Simulation summary

[r2SCAN] amorphous InGaZnO4 generated with a cooling rate of 270 K/ps, Ga atom (bonded to 4 O; 3.80 Å from the defect) at an O vacancy (charge 0; the missing O was bonded to 2 In, 1 Ga and 1 Zn; nearest metals Ga at 1.6 Å, In at 1.9 Å, Zn at 2.0 Å, In at 2.3 Å and In at 3.6 Å) (remark: such values missed their lab check; a learned potential made the glass): ⁷¹Ga quadrupole coupling constant (C_Q) = 12.2 MHz, electric-field-gradient (EFG) asymmetry η = 0.75
[LAK on r²SCAN geometries] a-In-Ga-O (cation ratio In:Ga = 1:2), Ga atom (bonded to 4 O; 3.51 Å from the defect) at interstitial H (charge +1; as a hydroxyl; nearest metals Ga at 2.3 Å, In at 2.5 Å, In at 2.5 Å, Ga at 2.7 Å and Ga at 2.9 Å) (remark: such values missed their lab check; a learned potential made the glass): ⁷¹Ga quadrupole coupling constant (C_Q) = -20.7 MHz
[LAK on r²SCAN geometries] non-crystalline In–Ga–Zn oxide with [In]:[Ga]:[Zn] = 1:2:1, Ga atom (bonded to 5 O; to 4 O without the defect; 2.45 Å from the defect) at interstitial H (charge +1; as a hydroxyl; nearest metals Ga at 2.4 Å, Ga at 2.4 Å, Ga at 2.7 Å, Ga at 2.8 Å and Ga at 3.2 Å) (remark: such values missed their lab check; a learned potential made the glass; includes a lasting rearrangement of the glass): ⁷¹Ga quadrupole coupling constant (C_Q) = -14.5 MHz
[HSE06 on r²SCAN geometries] am-Ga2O3, Ga atom (bonded to 4 O at 1.83 to 1.87 Å) (the highest in coupling of 3 such), defect-free, quenched sample 1 (remark: such values missed their lab check; a learned potential made the glass): ⁷¹Ga quadrupole coupling constant (C_Q) = -13.4 MHz
[r2SCAN] non-crystalline In–Ga–Zn oxide with [In]:[Ga]:[Zn] = 1:3:2, Ga atom (bonded to 4 O; 2.54 Å from the defect) at interstitial H (charge -1; as a hydroxyl; nearest metals Zn at 2.2 Å, Ga at 2.5 Å, Ga at 2.7 Å, In at 2.8 Å and Ga at 3.0 Å) (remark: such values missed their lab check; a learned potential made the glass; it may ionize in a larger cell; metals trap two of the electrons, and in HSE06 such forms are almost never as stable as charge +1; includes a lasting rearrangement of the glass): ⁷¹Ga quadrupole coupling constant (C_Q) = -17.2 MHz, electric-field-gradient (EFG) asymmetry η = 0.55
[r²SCAN with semicore states] amorphous In-Ga-Zn oxide (In:Ga:Zn = 1:3:6), Ga atom (bonded to 4 O at 1.80 to 1.87 Å) (the highest in coupling of 4 such), defect-free, quenched sample 3 (remark: such values missed their lab check; a learned potential made the glass): ⁷¹Ga quadrupole coupling constant (C_Q) = 21.3 MHz
[r2SCAN] a-In-Ga-O (cation ratio In:Ga = 1:1), Ga atom (bonded to 4 O; 3.23 Å from the defect) at interstitial H (charge -1; as a hydroxyl; nearest metals Ga at 2.4 Å, Ga at 2.4 Å, Ga at 2.6 Å, In at 2.9 Å and In at 3.1 Å) (remark: such values missed their lab check; a learned potential made the glass; it may ionize in a larger cell; metals trap two of the electrons, and in HSE06 such forms are almost never as stable as charge +1; includes a lasting rearrangement of the glass): ⁷¹Ga quadrupole coupling constant (C_Q) = 41.4 MHz, electric-field-gradient (EFG) asymmetry η = 0.67
[HSE06 on r²SCAN geometries] non-crystalline In–Ga–Zn oxide with [In]:[Ga]:[Zn] = 2:1:1, Ga atom (bonded to 4 O and 1 H; to 5 O without the defect; 1.71 Å from the defect) at interstitial H (charge -1; as H on metal; nearest metals Ga at 1.7 Å, Ga at 1.7 Å, Ga at 2.8 Å, Ga at 3.1 Å and Zn at 3.3 Å) (remark: such values missed their lab check; a learned potential made the glass; usually not the lowest form at this charge): ⁷¹Ga quadrupole coupling constant (C_Q) = 12.6 MHz
[HSE06 on r²SCAN geometries] non-crystalline In–Ga–Zn oxide with [In]:[Ga]:[Zn] = 1:1:2, Ga atom (bonded to 4 O; to 5 O without the defect; 2.46 Å from the defect) at an O vacancy holding one H (charge +1; as H on metal; the missing O was bonded to 1 In, 1 Ga and 2 Zn; nearest metals Zn at 2.0 Å, Zn at 2.0 Å, In at 2.2 Å, Ga at 2.5 Å and Zn at 3.4 Å) (remark: such values missed their lab check; a learned potential made the glass): ⁷¹Ga quadrupole coupling constant (C_Q) = -18.0 MHz